First-principles data

- fct FePt, at 10 GPa: DFT (LDA) theoretical bandgap energy 0.00 eV
- 24R-SiC [R3m]: DFT-r2SCAN theoretical bandgap energy 2.09 eV [experiment: band gap 2.73 eV (24R, 8 K, exciton energy gap)]
- B₆N₅P [P6̄m2], at 8 GPa: r²SCAN+D3(BJ) volumetric strain -12.92 %
- ScGaIn2N4 [P-42m]: DFT-PBE theoretical bandgap energy 1.28 eV